DFT results

## antipolar orthorhombic Pbca HfO₂ with an yttrium cation fraction of 6.25% and a compensating oxygen-vacancy concentration of 1.56% of O sites, clamped to the polar phase's (111) plane at -1% biaxial strain, in its own lowest orientation, one quasi-random Hf30Y2O63 cell
PBEsol results
remark: not checked against measurements
relative energy with respect to the ferroelectric Pca2_1 film: -11.1 meV per formula unit

## (Y, Ta) co-doped monoclinic Hf₀.₅Zr₀.₅O₂ (P21/c) with 6.25% Y and 6.25% Ta on the cation sites, clamped to the polar phase's (001) plane at +2% biaxial strain, in its own lowest orientation, one quasi-random Hf14Zr14Y2Ta2O64 cell
PBEsol results
remark: not checked against measurements
relative energy with respect to the ferroelectric Pca2_1 film: -81.1 meV per formula unit

## Sc-substituted m-phase ZrO₂ (P21/c) with a Sc cation fraction of 12.5% and a compensating O-vacancy fraction of 3.12%, clamped to the polar phase's (001) plane at 0% biaxial strain, in its own lowest orientation, one quasi-random Zr28Sc4O62 cell
HSE06 on r²SCAN+rVV10 geometries results
remark: not checked against measurements
relative energy with respect to the ferroelectric Pca2_1 film: -46.5 meV per formula unit

## lutetium-doped Hf₀.₅Zr₀.₅O₂ in the polar Pca2_1 phase, Lu on 6.25% of cation sites with compensating V_O on 1.56% of O sites, clamped to the polar phase's (001) plane at +2% biaxial strain, in its own lowest orientation, one quasi-random Hf15Zr15Lu2O63 cell
PBEsol results
remark: not checked against measurements
relative energy with respect to the ferroelectric Pca2_1 film: -13.6 meV per formula unit

## t-phase HfO₂ (P42/nmc) with 6.25% La (cation-site basis) and 1.56% compensating O vacancies (O-site basis), clamped to the polar phase's (111) plane at 0% biaxial strain, in its own lowest orientation, one quasi-random Hf30La2O63 cell
HSE06 on r²SCAN+rVV10 geometries results
remark: the same calculation in r2SCAN+rVV10 missed its lab check; the tetragonal cell is distorted, and is tetragonal only on average
relative energy with respect to the ferroelectric Pca2_1 film: 25.7 meV per formula unit

## antipolar orthorhombic Pbca HfO₂ with an yttrium cation fraction of 12.5% and a compensating oxygen-vacancy concentration of 3.12% of O sites, clamped to the polar phase's (001) plane at 0% biaxial strain, in its own lowest orientation, one quasi-random Hf28Y4O62 cell
LDA results
remark: not checked against measurements
relative energy with respect to the ferroelectric Pca2_1 film: -2.3 meV per formula unit

## monoclinic P21/c HfO₂ doped with 12.5% Ti on the cation sites, clamped to the polar phase's (111) plane at 0% biaxial strain, in its own lowest orientation, one quasi-random Hf28Ti4O64 cell
PBEsol results
remark: not checked against measurements; the monoclinic phase is strongly distorted
relative energy with respect to the ferroelectric Pca2_1 film: 12.7 meV per formula unit

## monoclinic P21/c ZrO₂ doped with 12.5% Ti on the cation sites, clamped to the polar phase's (001) plane at 0% biaxial strain, in its own lowest orientation, one quasi-random Zr28Ti4O64 cell
LDA results
remark: not checked against measurements
relative energy with respect to the ferroelectric Pca2_1 film: -41.6 meV per formula unit

## antipolar Pbca phase of ZrO₂, clamped to the polar phase's (101) plane at +3% biaxial strain, in its own lowest orientation
r²SCAN+rVV10 results
remark: not checked against measurements
relative energy with respect to the ferroelectric Pca2_1 film: -4.6 meV per formula unit

## antipolar orthorhombic Pbca HfO₂ with a gadolinium cation fraction of 12.5% and a compensating oxygen-vacancy concentration of 3.12% of O sites, clamped to the polar phase's (001) plane at -2% biaxial strain, in its own lowest orientation, one quasi-random Hf28Gd4O62 cell
HSE06 on r²SCAN+rVV10 geometries results
remark: not checked against measurements
relative energy with respect to the ferroelectric Pca2_1 film: -38.5 meV per formula unit

## lanthanum-doped HfO₂ in the polar Pca2_1 phase, La on 12.5% of cation sites with compensating V_O on 3.12% of O sites, clamped to the polar phase's (001) plane at +2% biaxial strain, in its own lowest orientation, one quasi-random Hf28La4O62 cell
HSE06 on r²SCAN+rVV10 geometries results
remark: not checked against measurements; the polar phase is strongly distorted
relative energy with respect to the ferroelectric Pca2_1 film: -9.9 meV per formula unit

## antipolar orthorhombic Pbca ZrO₂ with a lutetium cation fraction of 6.25% and a compensating oxygen-vacancy concentration of 1.56% of O sites, clamped to the polar phase's (111) plane at 0% biaxial strain, in its own lowest orientation, one quasi-random Zr30Lu2O63 cell
HSE06 on r²SCAN+rVV10 geometries results
remark: not checked against measurements
relative energy with respect to the ferroelectric Pca2_1 film: -3.5 meV per formula unit

## O-deficient antipolar orthorhombic (Pbca) ZrO₂ with 3.12% of the O sites vacant, uncompensated, clamped to the polar phase's (111) plane at 0% biaxial strain, in its own lowest orientation, Zr32O62 cell
LDA results
remark: not checked against measurements
relative energy with respect to the ferroelectric Pca2_1 film: -15.3 meV per formula unit

## monoclinic (P21/c) ZrO2 with La on 6.25% of the cation sites and Nb on 6.25% of the cation sites, clamped to the polar phase's (001) plane at +2% biaxial strain, in its own lowest orientation, one quasi-random Zr28La2Nb2O64 cell
LDA results
remark: not checked against measurements
relative energy with respect to the ferroelectric Pca2_1 film: -50.8 meV per formula unit

## tetragonal (P42/nmc) Hf0.5Zr0.5O2 with Sc on 12.5% of the cation sites and compensating vacancies on 3.12% of the O sites, clamped to the polar phase's (111) plane at +2% biaxial strain, in its own lowest orientation, one quasi-random Hf14Zr14Sc4O62 cell
r²SCAN+rVV10 results
remark: this method missed its lab check; the polar phase is strongly distorted; the tetragonal cell is distorted, and is tetragonal only on average
relative energy with respect to the ferroelectric Pca2_1 film: -13.9 meV per formula unit

## t-phase HfO₂ (P42/nmc) with 6.25% Gd (cation-site basis) and 1.56% compensating O vacancies (O-site basis), clamped to the polar phase's (111) plane at +1% biaxial strain, in its own lowest orientation, one quasi-random Hf30Gd2O63 cell
r²SCAN results
remark: the same calculation in r2SCAN+rVV10 missed its lab check; the tetragonal cell is distorted, and is tetragonal only on average
relative energy with respect to the ferroelectric Pca2_1 film: 28.6 meV per formula unit

## antipolar Pbca phase of Hf₀.₅Zr₀.₅O₂, clamped to the polar phase's (101) plane at 0% biaxial strain, in its own lowest orientation, one quasi-random Hf16Zr16O64 cell
r²SCAN results
remark: not checked against measurements
relative energy with respect to the ferroelectric Pca2_1 film: -12.0 meV per formula unit

## centrosymmetric orthorhombic (Pbcn) HfO₂ with Nd dopants on 6.25% of the metal sites and dopant-compensating vacancies on 1.56% of the O sites, clamped to the polar phase's (111) plane at +2% biaxial strain, in its own lowest orientation, one quasi-random Hf30Nd2O63 cell
r²SCAN+rVV10 results
remark: not checked against measurements
relative energy with respect to the ferroelectric Pca2_1 film: 52.5 meV per formula unit

## tetragonal (P42/nmc) ZrO2 with Er on 6.25% of the cation sites and compensating vacancies on 1.56% of the O sites, clamped to the polar phase's (111) plane at +2% biaxial strain, in its own lowest orientation, one quasi-random Zr30Er2O63 cell
r²SCAN+rVV10 results
remark: this method missed its lab check; the tetragonal cell is distorted, and is tetragonal only on average
relative energy with respect to the ferroelectric Pca2_1 film: -9.0 meV per formula unit

## Sc-substituted m-phase HfO₂ (P21/c) with a Sc cation fraction of 6.25% and a compensating O-vacancy fraction of 1.56%, clamped to the polar phase's (001) plane at 0% biaxial strain, in its own lowest orientation, one quasi-random Hf30Sc2O63 cell
HSE06 on r²SCAN+rVV10 geometries results
remark: not checked against measurements
relative energy with respect to the ferroelectric Pca2_1 film: -57.9 meV per formula unit

## t-phase ZrO₂ (P42/nmc) with 6.25% Ga (cation-site basis) and 1.56% compensating O vacancies (O-site basis), clamped to the polar phase's (001) plane at -2% biaxial strain, in its own lowest orientation, one quasi-random Zr30Ga2O63 cell
r²SCAN results
remark: the same calculation in r2SCAN+rVV10 missed its lab check
relative energy with respect to the ferroelectric Pca2_1 film: -7.6 meV per formula unit

## antipolar orthorhombic (Pbca) ZrO₂ doped with 6.25 cat.% Sn, clamped to the polar phase's (111) plane at -2% biaxial strain, in its own lowest orientation, one quasi-random Zr30Sn2O64 cell
HSE06 on r²SCAN+rVV10 geometries results
remark: not checked against measurements
relative energy with respect to the ferroelectric Pca2_1 film: -16.0 meV per formula unit

## Ba-substituted m-phase Hf₀.₅Zr₀.₅O₂ (P21/c) with a Ba cation fraction of 3.12% and a compensating O-vacancy fraction of 1.56%, clamped to the polar phase's (001) plane at 0% biaxial strain, in its own lowest orientation, one quasi-random Zr16Hf15BaO63 cell
PBEsol results
remark: not checked against measurements
relative energy with respect to the ferroelectric Pca2_1 film: -34.3 meV per formula unit

## antipolar orthorhombic Pbca ZrO₂ with a lanthanum cation fraction of 6.25% and a compensating oxygen-vacancy concentration of 1.56% of O sites, clamped to the polar phase's (001) plane at 0% biaxial strain, in its own lowest orientation, one quasi-random Zr30La2O63 cell
HSE06 on r²SCAN+rVV10 geometries results
remark: not checked against measurements
relative energy with respect to the ferroelectric Pca2_1 film: 1.5 meV per formula unit